Relaxed structures from a DFT study of a Si vacancy near the interface of Al2O3 on Si(001)

They can include metastable forms and reference structures, such as a clean host or a free molecule. Learned potentials proposed many of the starting structures, and made any amorphous part.

A periodic cell (Al54H4O93Si103), relaxed in r2SCAN:
254
Lattice="10.8885 0 0 0 10.8885 0 0.0498 0.3116 31.9149" pbc="T T T"
O 1.448 4.226 0.014
O 4.025 7.064 0.102
Si 0.234 5.274 0.528
Si 5.109 5.906 0.544
Si 5.996 10.396 0.501
Si 8.359 2.56 0.558
Si 7.725 8.724 0.63
Si 10.684 0.413 0.672
Si 2.555 3.162 0.681
Si 3.035 8.229 0.709
Si 6.863 1.299 1.84
Si 1.382 6.927 1.806
Si 6.804 6.941 1.848
Si 1.427 1.514 1.942
Si 9.568 4.129 1.877
Si 9.489 9.655 1.865
Si 4.103 4.303 1.969
Si 4.306 9.638 2.003
Si 5.504 2.792 3.144
Si 2.828 0.111 3.225
Si 8.198 5.543 3.162
Si 0.022 8.268 3.164
Si 8.202 0.085 3.339
Si 0.004 2.805 3.319
Si 2.703 5.611 3.304
Si 5.533 8.222 3.376
Si 6.851 4.159 4.538
Si 1.41 9.617 4.54
Si 4.15 1.482 4.59
Si 1.385 4.19 4.637
Si 9.554 6.904 4.556
Si 9.566 1.439 4.676
Si 4.104 6.899 4.67
Si 6.879 9.588 4.7
Si 5.486 5.494 5.946
Si 5.48 0.093 5.977
Si 2.768 2.81 5.962
Si 8.187 2.822 5.968
Si 0.015 5.548 5.961
Si 8.237 8.22 6.006
Si 2.739 8.273 5.969
Si 0.064 10.942 5.961
Si 1.417 1.419 7.32
Si 6.845 1.444 7.339
Si 4.135 4.15 7.325
Si 9.559 4.17 7.326
Si 1.396 6.891 7.326
Si 6.846 6.85 7.327
Si 4.109 9.608 7.331
Si 9.6 9.588 7.34
Si 0.032 2.773 8.664
Si 5.483 2.798 8.695
Si 2.767 5.509 8.669
Si 8.205 5.508 8.701
Si 0.047 8.229 8.703
Si 5.472 8.219 8.676
Si 2.755 10.944 8.703
Si 8.22 10.952 8.68
Si 4.127 1.42 10.032
Si 1.399 4.131 10.011
Si 6.851 9.578 10.027
Si 9.571 1.418 10.064
Si 6.865 4.137 10.06
Si 4.132 6.839 10.057
Si 9.572 6.871 10.053
Si 1.39 9.576 10.073
Si 2.74 2.753 11.372
Si 8.208 2.775 11.435
Si 0.031 5.467 11.379
Si 5.522 5.485 11.431
Si 2.743 8.182 11.4
Si 8.199 8.217 11.41
Si 10.905 10.924 11.444
Si 5.518 10.974 11.375
Si 4.138 9.586 12.647
Si 4.169 4.035 12.709
Si 1.386 1.419 12.772
Si 6.866 1.414 12.815
Si 9.568 4.148 12.789
Si 1.381 6.782 12.758
Si 6.905 6.839 12.814
Si 9.503 9.579 12.816
Si 2.834 5.386 14.021
Si 5.536 8.327 14.023
Si 2.819 10.929 14.038
Si 10.884 2.759 14.149
Si 10.832 8.114 14.086
Si 5.445 2.7 14.199
Si 8.24 5.452 14.245
Si 8.17 10.958 14.259
Si 4.181 6.878 15.209
Si 1.396 9.508 15.228
Si 1.538 3.99 15.421
Si 4.373 1.029 15.542
Si 9.512 1.511 15.645
Si 6.789 4.095 15.576
Si 6.572 9.786 15.581
Si 9.538 6.872 15.668
Si 2.703 8.072 16.511
Si 0.19 10.927 16.58
Si 5.655 5.847 16.672
Si 2.594 2.188 16.771
Si 0.568 5.729 16.753
Si 7.819 8.156 17.019
Si 7.779 2.529 17.085
O 1.603 6.966 17.099
O 1.5 0.919 17.239
O 6.738 6.929 17.374
O 6.973 1.147 17.465
O 3.576 8.738 17.676
H 4.82 5.318 17.769
H 10.508 10.232 17.753
O 0.528 5.053 18.241
O 2.604 2.658 18.344
O 8.517 8.738 18.346
O 7.912 3.167 18.591
Al 1.794 0.927 19.171
Al 7.193 0.992 19.215
Al 1.257 3.708 19.265
Al 3.397 8.836 19.385
O 1.804 10.035 19.385
O 8.904 0.666 19.574
O 0.473 2.107 19.55
O 2.608 4.85 19.7
O 7.934 5.74 19.816
Al 1.236 6.136 19.782
O 5.237 7.763 19.837
O 5.599 4.757 19.883
Al 8.698 9.676 19.859
Al 6.273 6.379 20.045
O 6.965 10.245 20.036
O 5.977 1.868 20.148
Al 7.474 3.975 20.134
O 10.733 7.259 20.104
O 2.256 7.627 20.054
O 4.388 10.011 20.312
Al 0.881 8.828 20.407
O 2.912 1.297 20.543
Al 9.928 1.717 20.527
Al 4.623 0.823 20.637
Al 4.034 4.544 20.632
O 0.339 4.72 20.584
Al 9.159 6.688 20.68
O 10.25 9.727 20.75
Al 5.868 9.107 20.787
O 8.932 3.111 21.034
O 8.191 8.198 21.047
O 4.156 3.155 21.756
O 6.25 6.555 21.84
O 10.653 1.049 21.994
O 6.895 4.019 22.011
Al 2.738 2.072 22.113
O 3.521 5.617 22.05
O 1.411 9.319 22.148
Al 10.599 4.564 22.2
O 9.136 5.708 22.2
O 5.098 0.865 22.338
Al 5.788 2.591 22.381
O 1.527 3.32 22.422
Al 10.677 10.155 22.484
O 6.151 9.299 22.592
Al 8.378 3.171 22.842
Al 4.774 6.596 22.763
Al 8.237 8.506 22.819
O 7.378 1.733 22.934
Al 2.277 4.803 23.021
Al 6.669 11.011 23.035
Al 7.269 5.633 23.082
O 0.81 5.767 23.08
O 4.017 8.072 23.247
O 10.031 8.412 23.173
O 8.314 10.253 23.291
O 2.112 1.03 23.36
O 10.09 3.248 23.374
Al 2.456 8.857 23.439
Al 0.387 1.863 23.551
O 7.691 7.241 23.928
O 5.532 5.669 24.045
Al 0.038 7.113 23.98
O 5.377 2.851 24.155
O 7.996 4.402 24.239
O 10.704 10.948 24.218
Al 4.982 9.277 24.293
O 3.044 4.207 24.469
O 1.489 7.952 24.615
O 3.246 9.903 24.681
O 5.833 10.86 24.66
Al 4.788 4.341 24.816
Al 9.126 10.52 24.857
Al 2.155 0.534 25.102
Al 5.09 1.462 25.177
O 1.026 2.144 25.338
O 10.265 6.211 25.349
Al 8.88 5.104 25.561
Al 7.413 7.727 25.624
O 5.713 8.321 25.624
O 3.445 1.649 25.723
O 8.589 9.075 25.731
Al 2.316 3.243 25.883
O 8.555 0.637 26.217
Al 1.985 8.481 26.261
O 7.721 6.134 26.416
O 1.43 10.273 26.422
O 1.85 4.984 26.549
O 4.492 4.417 26.573
O 5.862 2.045 26.657
O 9.865 4.266 26.8
O 3.464 7.494 26.784
Al 0.271 5.776 26.926
Al 3.369 5.765 27.128
Al 7.359 1.398 27.223
O 0.787 7.555 27.208
Al 5.204 8.152 27.411
Al 8.229 9.784 27.385
Al 4.709 2.905 27.742
O 7.238 8.316 27.673
Al 0.401 10.898 27.748
O 2.724 2.949 27.779
Al 9.678 3.023 27.997
O 9.939 9.754 27.988
O 7.968 2.691 28.193
Al 7.608 6.608 28.155
O 10.61 1.553 28.336
O 5.644 6.573 28.265
O 4.679 9.475 28.349
O 7.061 10.911 28.257
O 9.43 6.907 28.525
Al 10.627 8.159 28.51
O 0.509 5.244 28.69
O 4.407 1.383 28.818
O 3.299 5.327 28.907
O 1.792 10.948 28.929
Al 2.679 1.564 28.971
O 5.595 3.809 29
Al 1.898 4.224 28.962
Al 5.443 10.781 29.135
O 7.954 5.252 29.289
Al 5.004 5.439 29.441
Al 7.282 3.667 29.554
Al 9.801 5.432 29.63
O 9.9 3.54 29.694
O 1.619 2.695 29.924
O 0.568 8.574 29.908
Al 10.82 2.081 30.196
Al 1.405 9.942 30.379
O 5.688 10.902 30.852
O 0.384 0.419 31.019
O 5.567 5.57 31.044
O 7.533 3.17 31.167
O 10.288 6.02 31.179
H 8.178 8.652 31.155
H 3.424 2.854 31.515
O 2.629 9.601 31.496
O 9.771 1.964 31.873

A periodic cell (Al54H4O93Si103), relaxed in r2SCAN:
254
Lattice="10.8885 0 0 0 10.8885 0 0.0498 0.3116 31.9149" pbc="T T T"
O 4.104 7.089 0.084
Si 0.289 5.293 0.508
Si 5.168 5.91 0.518
Si 6.057 10.428 0.48
Si 8.397 2.578 0.55
Si 7.802 8.764 0.613
Si 10.743 0.434 0.679
Si 2.624 3.199 0.654
Si 3.097 8.247 0.678
Si 6.931 1.318 1.849
Si 1.454 6.95 1.792
Si 6.886 6.959 1.809
Si 1.505 1.549 1.925
Si 9.64 4.146 1.866
Si 9.563 9.68 1.875
Si 4.176 4.324 1.965
Si 4.373 9.661 1.976
Si 8.295 5.585 3.149
Si 2.924 0.153 3.212
Si 5.597 2.83 3.15
Si 0.121 8.306 3.165
Si 8.296 0.125 3.347
Si 0.099 2.845 3.313
Si 2.793 5.651 3.299
Si 5.625 8.254 3.346
Si 6.963 4.199 4.537
Si 1.521 9.659 4.54
Si 4.256 1.511 4.592
Si 1.487 4.229 4.637
Si 9.662 6.938 4.555
Si 9.678 1.477 4.681
Si 4.212 6.936 4.664
Si 6.978 9.615 4.691
Si 5.609 5.541 5.948
Si 0.193 0.105 5.969
Si 5.607 0.132 5.985
Si 2.889 2.856 5.957
Si 8.315 2.874 5.978
Si 0.134 5.597 5.97
Si 2.866 8.324 5.973
Si 8.356 8.266 6.003
Si 1.555 1.475 7.333
Si 6.987 1.484 7.348
Si 4.272 4.183 7.323
Si 9.693 4.22 7.347
Si 1.532 6.939 7.335
Si 6.982 6.895 7.334
Si 9.732 9.633 7.339
Si 4.246 9.651 7.35
Si 2.92 0.133 8.718
Si 8.385 0.121 8.697
Si 0.189 2.84 8.69
Si 5.635 2.846 8.705
Si 2.918 5.549 8.668
Si 8.348 5.567 8.722
Si 0.193 8.294 8.71
Si 5.623 8.264 8.694
Si 1.575 4.19 10.049
Si 7.016 9.632 10.036
Si 4.302 1.485 10.08
Si 9.741 1.484 10.094
Si 7.017 4.181 10.08
Si 4.298 6.851 10.064
Si 9.734 6.93 10.069
Si 1.55 9.658 10.065
Si 2.905 8.231 11.343
Si 5.723 0.147 11.411
Si 2.939 2.839 11.436
Si 0.21 5.544 11.404
Si 8.367 8.28 11.425
Si 0.236 0.144 11.475
Si 8.389 2.857 11.466
Si 5.677 5.497 11.478
Si 4.328 9.58 12.591
Si 9.792 4.196 12.824
Si 1.588 6.874 12.755
Si 7.09 6.853 12.812
Si 9.699 9.681 12.786
Si 1.609 1.522 12.861
Si 7.082 1.486 12.875
Si 4.338 4.092 12.861
Si 0.113 8.217 14.041
Si 5.726 8.34 13.987
Si 3.092 10.946 14.009
Si 2.951 5.494 14.113
Si 8.475 0.173 14.288
Si 5.668 2.708 14.349
Si 0.294 2.95 14.26
Si 8.459 5.517 14.253
Si 1.577 9.617 15.177
Si 4.381 6.951 15.283
Si 4.873 0.653 15.495
Si 6.788 9.859 15.453
Si 1.815 4.125 15.637
Si 7.087 4.115 15.637
Si 9.714 7.039 15.64
Si 9.86 1.631 15.739
Si 2.813 8.178 16.466
Si 0.648 0.213 16.69
Si 0.685 5.885 16.684
Si 5.926 5.887 16.651
Si 7.994 8.296 16.942
Si 8.117 2.602 17.223
O 6.985 7.025 17.241
O 1.772 7.103 17.182
Si 3.767 10.969 17.508
O 7.084 1.388 17.608
O 2.14 0.7 17.653
O 3.522 9.217 17.695
H 5.201 5.38 17.831
H 10.862 10.469 17.869
O 0.297 5.235 18.171
O 8.558 8.885 18.329
O 8.53 3.332 18.624
O 4.542 0.482 18.87
Al 0.605 3.72 19.194
Al 6.931 0.92 19.311
Al 1.47 0.554 19.389
O 0.309 1.973 19.433
O 5.122 7.701 19.477
Al 3.378 8.496 19.498
O 1.704 9.715 19.494
O 2.192 4.431 19.597
O 8.672 0.611 19.739
Al 0.976 6.032 19.738
O 5.101 4.757 19.835
O 7.679 5.627 19.834
Al 5.972 6.201 19.893
Al 8.536 9.662 19.914
O 2.132 7.344 20.048
O 6.699 10.146 20.104
Al 7.608 3.776 20.174
O 10.537 7.196 20.161
O 6.485 2.332 20.279
O 10.819 4.718 20.506
Al 0.721 8.636 20.503
Al 4.197 0.251 20.602
O 2.601 1.043 20.638
Al 9.779 1.634 20.595
Al 3.632 4.395 20.565
Al 8.935 6.599 20.679
O 4.104 9.423 20.836
O 10.137 9.677 20.757
Al 5.837 8.724 20.898
O 8.003 8.162 21.04
O 9.013 3.118 21.241
O 3.954 3.02 21.633
O 5.93 6.757 21.649
O 5.148 0.771 21.962
O 10.624 0.983 21.988
Al 5.726 2.541 22.035
O 6.826 4.078 22.029
O 3.229 5.522 21.979
Al 2.531 2.043 22.079
Al 10.341 4.406 22.18
O 8.921 5.677 22.223
O 1.253 9.193 22.189
O 1.288 3.292 22.324
Al 10.52 10.082 22.505
Al 4.524 6.494 22.654
O 6.127 9.188 22.691
Al 8.066 8.481 22.846
O 7.258 1.703 22.925
Al 6.571 10.972 22.913
Al 8.207 3.138 23.013
Al 2.026 4.741 23.015
O 0.564 5.687 23.03
Al 7.127 5.593 23.076
O 9.867 8.351 23.178
O 8.264 10.26 23.194
O 3.887 7.954 23.306
O 2.016 1.041 23.4
O 9.94 3.161 23.545
Al 2.353 8.783 23.451
Al 0.247 1.774 23.633
O 5.372 5.58 23.872
O 7.52 7.184 23.925
O 5.199 2.771 23.951
Al 10.785 7.06 23.968
O 10.583 10.905 24.219
O 7.827 4.383 24.32
Al 4.911 9.204 24.26
O 2.876 4.122 24.4
O 5.688 10.851 24.523
O 1.371 7.875 24.613
O 3.157 9.86 24.643
Al 4.644 4.245 24.669
Al 8.984 10.524 24.815
Al 2.126 0.496 25.122
Al 5.032 1.466 25.084
O 0.948 2.062 25.406
O 10.156 6.18 25.36
Al 8.782 5.071 25.598
Al 7.303 7.696 25.633
O 5.618 8.313 25.648
O 3.405 1.626 25.727
O 8.441 9.081 25.673
Al 2.232 3.202 25.884
O 8.475 0.649 26.175
Al 1.891 8.431 26.249
O 7.643 6.124 26.441
O 1.374 10.225 26.41
O 4.407 4.388 26.455
O 1.775 4.965 26.503
O 5.832 2.073 26.553
O 9.792 4.242 26.82
O 3.382 7.472 26.782
Al 0.201 5.746 26.915
Al 3.304 5.731 27.072
Al 7.293 1.408 27.189
O 0.697 7.522 27.2
Al 5.118 8.139 27.429
Al 8.153 9.775 27.354
Al 4.664 2.898 27.662
O 7.185 8.307 27.675
Al 0.351 10.88 27.732
O 2.675 2.949 27.757
O 9.869 9.741 27.934
Al 9.621 2.996 28.017
O 7.911 2.662 28.209
Al 7.553 6.606 28.177
O 6.986 10.909 28.202
O 5.591 6.567 28.263
O 10.557 1.526 28.351
O 4.621 9.45 28.399
Al 10.559 8.158 28.501
O 9.365 6.908 28.563
O 0.465 5.231 28.675
O 4.382 1.377 28.762
Al 2.654 1.564 28.94
O 5.544 3.8 28.941
O 3.255 5.311 28.86
O 1.766 10.952 28.894
Al 1.854 4.218 28.965
Al 5.406 10.778 29.129
O 7.913 5.229 29.291
Al 4.949 5.421 29.417
Al 7.218 3.654 29.559
Al 9.766 5.419 29.636
O 9.882 3.527 29.698
O 1.605 2.686 29.919
O 0.53 8.613 29.868
Al 10.809 2.068 30.193
Al 1.417 9.944 30.353
O 5.722 10.948 30.835
O 0.419 0.422 31.024
O 5.549 5.533 31.012
H 8.278 8.71 31.141
O 7.542 3.173 31.17
O 10.318 6.017 31.166
O 2.663 9.584 31.443
H 3.483 2.907 31.471
O 9.807 1.97 31.873
O 1.571 4.579 31.896

A periodic cell (Al54H4O93Si103), relaxed in r2SCAN:
254
Lattice="10.8885 0 0 0 10.8885 0 0.0498 0.3116 31.9149" pbc="T T T"
O 4.097 7.091 0.086
Si 8.397 2.573 0.549
Si 0.285 5.29 0.509
Si 5.16 5.91 0.517
Si 6.05 10.425 0.484
Si 7.795 8.762 0.616
Si 10.738 0.425 0.678
Si 2.62 3.196 0.655
Si 3.092 8.25 0.679
Si 6.925 1.319 1.846
Si 1.446 6.952 1.788
Si 6.877 6.959 1.81
Si 1.498 1.546 1.923
Si 9.634 4.143 1.865
Si 9.554 9.678 1.877
Si 4.168 4.326 1.965
Si 4.365 9.661 1.981
Si 5.589 2.831 3.145
Si 8.285 5.583 3.146
Si 2.914 0.154 3.214
Si 0.112 8.304 3.163
Si 8.284 0.124 3.344
Si 0.09 2.842 3.311
Si 2.782 5.652 3.295
Si 5.615 8.253 3.348
Si 6.949 4.201 4.534
Si 1.507 9.66 4.539
Si 4.246 1.517 4.589
Si 1.475 4.232 4.631
Si 9.649 6.94 4.551
Si 9.663 1.478 4.677
Si 4.197 6.937 4.661
Si 6.965 9.618 4.688
Si 5.592 5.544 5.942
Si 0.175 0.106 5.965
Si 5.593 0.136 5.98
Si 2.878 2.865 5.952
Si 8.299 2.875 5.971
Si 0.12 5.599 5.963
Si 2.85 8.324 5.971
Si 8.342 8.269 5.998
Si 1.542 1.481 7.317
Si 6.969 1.49 7.344
Si 4.252 4.197 7.324
Si 9.677 4.223 7.336
Si 1.511 6.942 7.332
Si 6.961 6.9 7.324
Si 9.712 9.637 7.337
Si 4.231 9.656 7.34
Si 2.897 0.135 8.701
Si 8.363 0.126 8.695
Si 0.179 2.845 8.672
Si 5.614 2.853 8.698
Si 2.897 5.564 8.674
Si 8.327 5.57 8.705
Si 0.17 8.296 8.707
Si 5.605 8.271 8.686
Si 1.549 4.195 10.044
Si 6.991 9.636 10.036
Si 4.271 1.49 10.059
Si 9.737 1.489 10.072
Si 6.993 4.195 10.067
Si 4.271 6.884 10.066
Si 9.7 6.932 10.057
Si 1.529 9.664 10.055
Si 5.675 0.146 11.395
Si 2.912 2.834 11.426
Si 8.391 2.87 11.427
Si 0.174 5.551 11.39
Si 2.88 8.265 11.361
Si 8.343 8.283 11.423
Si 0.219 0.144 11.464
Si 5.651 5.521 11.46
Si 4.278 9.63 12.641
Si 1.555 6.88 12.735
Si 7.069 1.496 12.795
Si 4.313 4.107 12.819
Si 9.758 4.209 12.817
Si 7.043 6.879 12.81
Si 9.706 9.662 12.779
Si 1.585 1.514 12.86
Si 5.656 8.347 14.005
Si 2.905 5.485 14.067
Si 0.128 8.225 14.073
Si 3.048 10.995 14.104
Si 0.262 2.934 14.233
Si 8.415 5.54 14.233
Si 8.403 11.023 14.228
Si 5.704 2.758 14.255
Si 4.255 6.973 15.258
Si 1.585 9.633 15.298
Si 4.947 0.769 15.426
Si 6.75 9.854 15.466
Si 9.693 1.697 15.647
Si 1.773 4.12 15.592
Si 7.03 4.168 15.616
Si 9.656 7.036 15.628
Si 10.795 10.727 16.379
Si 5.789 5.889 16.612
Si 2.752 8.123 16.629
Si 0.593 5.828 16.66
Si 7.911 8.251 16.965
Si 8.06 2.667 17.194
O 1.659 7.009 17.196
O 6.879 6.997 17.197
H 9.981 9.827 17.211
Si 4.108 0.934 17.589
O 7.052 1.447 17.592
H 5.058 5.346 17.77
O 2.577 1.194 17.866
O 3.528 8.848 17.852
O 0.218 5.215 18.154
O 8.424 8.809 18.38
O 8.571 3.351 18.574
O 4.92 0.679 18.966
O 1.098 10.036 19.156
Al 1.571 0.768 19.256
Al 6.93 0.938 19.308
Al 0.568 3.836 19.271
O 0.353 2.098 19.471
Al 3.682 8.257 19.477
O 8.725 0.626 19.643
O 2.176 4.589 19.604
Al 1.004 6.182 19.644
O 5.364 7.606 19.611
O 5.095 4.775 19.809
O 7.789 5.563 19.871
Al 8.541 9.672 19.921
O 10.554 7.326 20.041
O 2.147 7.527 19.99
Al 6.114 6.093 20.069
Al 7.745 3.736 20.179
O 6.785 10.185 20.197
O 6.586 2.357 20.308
Al 0.68 8.831 20.36
O 10.772 4.914 20.516
Al 4.277 0.241 20.611
O 2.659 0.961 20.644
Al 9.845 1.58 20.585
Al 3.634 4.431 20.569
Al 9.062 6.554 20.688
O 4.197 9.411 20.717
Al 5.988 8.735 20.927
O 10.014 9.659 20.886
O 7.98 8.096 21.066
O 9.122 3.105 21.235
O 3.975 3.013 21.591
O 6.04 6.591 21.803
O 5.2 0.771 21.98
O 10.64 0.973 22.025
Al 2.527 2.047 22.034
Al 5.777 2.543 22.037
O 3.291 5.544 22
O 6.895 4.056 22.06
O 1.293 9.27 22.106
O 1.333 3.369 22.17
Al 10.416 4.41 22.189
O 8.984 5.682 22.274
Al 10.539 10.07 22.538
Al 4.58 6.471 22.747
O 6.135 9.173 22.706
O 7.326 1.687 22.943
Al 8.141 8.438 22.86
Al 6.62 10.962 22.928
Al 8.267 3.133 23.028
Al 2.075 4.741 23
Al 7.161 5.587 23.099
O 0.622 5.68 23.069
O 9.925 8.336 23.217
O 8.28 10.216 23.24
O 3.91 7.961 23.284
O 2.007 1.125 23.413
Al 2.369 8.801 23.386
O 10.011 3.161 23.559
Al 0.231 1.724 23.685
O 5.223 2.754 23.943
O 5.391 5.57 23.992
Al 10.827 7.04 23.99
O 7.564 7.176 23.961
O 7.872 4.366 24.341
Al 4.931 9.21 24.25
O 10.599 10.88 24.256
O 2.879 4.076 24.392
O 5.731 10.843 24.536
O 1.41 7.9 24.587
O 3.183 9.902 24.561
Al 4.647 4.204 24.693
Al 8.996 10.495 24.85
Al 2.16 0.494 25.117
Al 5.058 1.453 25.082
O 10.186 6.175 25.382
O 0.954 2.022 25.463
Al 8.804 5.076 25.614
Al 7.315 7.691 25.649
O 3.432 1.622 25.732
O 5.63 8.318 25.654
O 8.465 9.062 25.722
Al 2.239 3.185 25.899
O 8.502 0.64 26.196
Al 1.904 8.411 26.242
O 1.421 10.206 26.406
O 4.397 4.349 26.473
O 1.791 4.951 26.506
O 7.66 6.122 26.459
O 5.847 2.058 26.559
O 9.811 4.237 26.834
O 3.395 7.456 26.775
Al 0.221 5.73 26.929
Al 3.319 5.715 27.081
Al 7.307 1.394 27.196
O 0.717 7.51 27.203
Al 5.126 8.128 27.431
Al 8.171 9.758 27.391
Al 4.669 2.873 27.668
O 7.187 8.3 27.712
Al 0.375 10.878 27.711
O 2.671 2.929 27.773
O 9.9 9.733 27.948
Al 9.635 2.982 28.017
O 7.924 2.652 28.211
Al 7.564 6.598 28.189
O 6.999 10.9 28.219
O 5.59 6.547 28.257
O 10.571 1.514 28.354
O 4.625 9.437 28.404
Al 10.582 8.144 28.509
O 9.381 6.898 28.568
O 0.483 5.222 28.689
O 4.386 1.36 28.768
O 5.552 3.781 28.947
O 3.263 5.295 28.869
O 1.769 10.936 28.898
Al 2.658 1.546 28.953
Al 1.864 4.199 28.98
Al 5.411 10.764 29.132
O 7.92 5.222 29.301
Al 4.958 5.404 29.417
Al 7.228 3.643 29.556
Al 9.775 5.408 29.637
O 9.891 3.516 29.7
O 1.613 2.668 29.938
O 0.547 8.578 29.888
Al 10.813 2.053 30.191
Al 1.413 9.929 30.354
O 5.717 10.938 30.84
O 0.409 0.405 31.025
O 5.548 5.533 31.014
H 8.271 8.709 31.143
O 7.543 3.163 31.17
O 10.31 6.009 31.172
O 2.663 9.593 31.45
H 3.488 2.907 31.478
O 9.806 1.963 31.876
O 1.568 4.577 31.899
